At the DFT-r2SCAN level, a Ni-for-Co substitution (12-fold site) in GdCo$_{9}$Si$_{2}$ in I4$_{1}$/amd (on 1 of 18 sublattice sites) (remark: doubtful: it includes the strain energy of another functional's geometry) shows a substitutional energy of -0.35 eV.
At the MACE-MPA-0 (machine-learned potential) level, a P-for-N substitution in Ti$_{4}$C$_{3}$N in Pm$\bar{3}$m (on 1 of 4 sublattice sites) shows a substitutional energy of 2.47 eV.
According to DFT-r2SCAN, B substituting for C (site 3 of 3) in Ti4TaAl2C3 in R3m (1 in 12) has a substitutional energy of 1.56 eV.
According to DFT-HSE06, a Bi-for-Se substitution (next to 6 Sn) in Sn$_{2}$GeSeTe$_{2}$ in P3m1 (on 1 of 6 sublattice sites) (remark: doubtful: it includes the strain energy of another functional's geometry) has a substitutional energy of 1.46 eV.
According to optPBE-vdW, a Hf-for-Sb substitution in AuSbS$_{2}$ in P$\bar{1}$ (on 1 of 8 sublattice sites) (remark: doubtful: it includes the strain energy of another functional's geometry) has a substitutional energy of -2.33 eV.
At the DFT-r2SCAN level, an As-for-Te substitution in Y$_{4}$GeBi$_{2}$Te in P2/m (on 1 of 4 sublattice sites) shows a substitutional energy of 0.02 eV.
According to DFT-PBEsol, a K-for-La substitution in MgLa$_{2}$Rh$_{3}$Ge$_{4}$ in P$\bar{4}$m2 (on 1 of 8 sublattice sites) has a substitutional energy of 3.08 eV.
At the OFR2 level, Bi substituting for Nb in NbB2 in P-3m1 (1 in 18) (remark: doubtful: it includes the strain energy of another functional's geometry) shows a substitutional energy of 8.19 eV.